Computed values

## wurtzite GaN, Al–Mn complex (Al_Ga–Mn_Ga), charge -1, spin 5/2, about C1 symmetry, nucleus: Ga with 4 N at 1.91 to 1.96 Å, 3.19 Å from the atom with the most spin
r2SCAN on HSE06 geometries results
remark: the isotropic part lacks core polarization; in a test radical the isotropic part was over 25% off the all-electron value
isotropic hf interaction constant a of ⁶⁹Ga: 10.6 MHz
b(⁶⁹Ga) (axial hf term, A∥ = a + 2b): 0.59 MHz